First-principles data

DFT (r2SCAN) gives PtCu$_2$Zn in P4/mmm a formation enthalpy of -0.3 eV/atom.
r2SCAN+rVV10 gives KNaBa$_2$I$_6$ in R3 an energy above the convex hull of 75 meV atom⁻¹, an atomisation energy per atom of 3.34 eV/atom, a ρ$_{calc}$ of 3.84 g cm⁻³ and a formation enthalpy with spin-orbit coupling of -1.799 eV/atom.
r2SCAN+rVV10 predicts that Rb$_2$AsH in Cmcm has an energy above the convex hull of 0.0 meV atom⁻¹, an atomisation energy per atom of 2.23 eV/atom and a ρ$_{calc}$ of 2.92 g cm⁻³.
DFT (r2SCAN) gives Eu2Pt4AlSi3 in P-4m2 a magnitude of the Al quadrupole coupling constant of 4.05 MHz and a highest Al NQR frequency of 1.22 MHz.
r2SCAN+rVV10 gives Cs$_2$Pa$_2$Se$_5$ in Cmce a volume of 31 Å^3/atom.
r2SCAN+rVV10 predicts that WMoSe$_2$S$_2$ in P3m1 has a C$_{11}$ of 219 GPa, a C$_{12}$ of 51.1 GPa, a C$_{13}$ of 10.7 GPa, a C$_{33}$ of 49.2 GPa, a C$_{44}$ of 16.0 GPa and a C$_{14}$ of 0.0 GPa.
DFT (r2SCAN) gives Zr4MnNi in I422 a net magnetic moment μ of 0.0 Bohr magnetons per atom.
DFT (r2SCAN) gives Sc$_3$Al in Pm$\bar{3}$m a Sc magnetic moment of 0.43 Bohr magnetons and an Al magnetic moment of -0.06 Bohr magnetons.